Computed values

4H hexagonal Ag, (11-20)-oriented surface, t_film = 5.7 Å
functional: SCAN+rVV10
remark: doubtful
N(E) within ~0.2 eV of E_F: 0.435 states/eV per atom

Rh-Ag-Zn compound Rh2AgZn3 (Cmmm), (010)-oriented surface, t_film = 6.3 Å
functional: PBEsol+DMFT
largest lasting magnetic moment of any d shell in the paramagnetic regime: 0.034 μB
maximum instantaneous local moment of a d shell: 1.038 μB
quasiparticle mass renormalisation: 1.097

MgLi2SiSTe3 (Cm)
functional: LDA
cell volume per atom: 26 Å³/atom

Ti2IrGe2 (P4/mnc), (100) surface, 6.4 Å film
functional: HSE06
remark: doubtful: it includes the strain energy of another functional's geometry
surface energy σ: 1.6 J/m2

ordered BaMg0.25Cd0.75 (Im-3m)
functional: PBEsol
calculated bandgap energy: 0.0 eV

Ti-Sn compound Ti3Sn (Pm-3m), Sc(Ti), 1 out of 24
functional: PBEsol
substitutional energy: 0.0 eV

Pd-Ag-Sn compound PdAgSn2, (11-20) surface slab, thickness ~10 Å, Bi replacing the outermost Sn atoms
functional: r2SCAN
N(E) within ~0.2 eV of E_F: 0.390 states/eV per atom

niobium palladium antimonide (Nb2Pd9Sb) (P4/mmm), neutral Vac(Pd) (site 2 of 4), 24-site supercell, all Δμ = 0 relative to the elemental phases
functional: HSE06
remark: doubtful: it includes the strain energy of another functional's geometry
formation enthalpy: 2.6 eV

lanthanum gold germanide (LaAuGe) (P-6m2), (11-20)-oriented surface, t_film = 6.6 Å
functional: HSE06
vacuum work function: 3.8 eV

niobium telluride (Nb3Te4) (P63/m), Mn(Nb), 1 out of 18
functional: r2SCAN
unit-cell edge length a: 10.81 Å
c lattice constant: 3.691 Å
⟨d⟩ from the doped site to its 8 NNs: 2.942 Å
change in cell volume per atom: 0.628 %

ZrTiN2 (P-3m1), (10-10) surface, 3.6 Å film
functional: r2SCAN
surface energy σ: 2.8 J/m2

ordered Sn0.125Ge0.625Si0.25 (Pmm2), Sb(Sn), 1 out of 4
functional: r2SCAN
substitutional energy: 0.8 eV

lanthanum platinum zinc silicide (LaPt2ZnSi) (P4/nmm), neutral C(i), supercell of 30 atoms
functional: vdW-DF3-opt2
N(E) within ~0.4 eV of E_F: 0.550 states/eV per atom

Co-Cu-Al compound Co2CuAl3 (P4/mmm), (101)-oriented surface, t_film = 8.1 Å
functional: PBEsol
avg. NN distance r_NN: 2.423 Å
vertical distance between the film's topmost and bottommost nuclei: 7.016 Å
closest atom–atom distance: 2.345 Å

Hf2CrRh (P4/mmm), (110) surface, 9.0 Å film
functional: HISS
N(E) within ~0.2 eV of E_F: 0.368 states/eV per atom
spin polarisation near the Fermi level: -42.80 %
largest atomic spin magnetic moment: 3.867 μB

francium zinc telluride (Fr2Zn2Te3) (C2/m), (010)-oriented surface, t_film = 11.2 Å
functional: PBEsol
remark: doubtful: the cell's symmetry or starting geometry may have kept it from a lower structure
electron affinity χ: 2.6 eV